Simulation summary

compound, symmetry, system, method, remark, E_vac − E_CBM [eV]
Pb₂SeTe(110), I4₁/amd, slab thickness = 8.9 Å, DFT (PBEsol), -, 3.9
CsAlCl₄(100), Pnma, slab thickness = 17.5 Å, PBEsol+D3, -, 1.8
Na₂LiRhH₆(110), Fm3̄m, slab thickness = 10.2 Å, MS-B86bl, "doubtful: the run may have ended in a false, metastable or unconverged electronic or spin state", 2.5
MoTlOCl₄, C2, "isolated sheet, 2 ML", hybrid DFT (HSE06), -, 5.2
MgSn₇O₈, Amm2, "isolated sheet, 2 ML", rev-vdW-DF2, doubtful, 3.0
SnPtS2Se2, Cm, "sheet, 1 layer", optB86b-vdW, doubtful, 4.7
LaFeF6, Fm-3m, "(001) surface, 12.8 Å film", hybrid DFT (HSE06), -, 4.8
InGa₄P₄As(112̄0), R3m, slab thickness = 3.9 Å, DFT (PBEsol), -, 3.8
CsPdBr₃(110), C2/c, slab thickness = 19.0 Å, DFT (LDA), -, 4.4
SnGeS₂Se₂, P2₁/m, "isolated sheet, 2 ML", rev-vdW-DF2, -, 5.5
SrBiF₅(010), C2/c, slab thickness = 8.0 Å, hybrid DFT (HSE06), -, 1.1
RbK₂I₃(100), Immm, slab thickness = 10.0 Å, DFT (LDA), -, 2.3
Pb₅SnS₄Se₂(101̄0), P3̄m1, slab thickness = 7.3 Å, MS2, -, 4.1
YHOSe, P21/m, "(100) surface, 15.4 Å film", HISS, -, 2.5
BeHg₅Te₆(010), Cm, slab thickness = 13.5 Å, HSEsol, -, 4.2
KBiSeTe, R3m, "(11-20) surface, 4.4 Å film", GAM, -, 2.7